First-principles data

HSE06 gives the β-copper mercury iodide(101) surface [I-42m] (11.1 Å thick layer) an EA of 4.1 eV.